Crystal & Symmetry & System & Functional & Result \\
\hline
MoCrC2 & P-6m2 & (10-10) surface, no spin & r2SCAN & γ_surf 2.81 J m⁻² \\
Ba2Y2O5 (100) surface & C2/m & - & r2SCAN & VBM depth below vacuum 3.50 eV \\